Computed values

LDA run on ScAu2NiB (P4/mmm) finished: cell volume per atom = 14.5 Å3/atom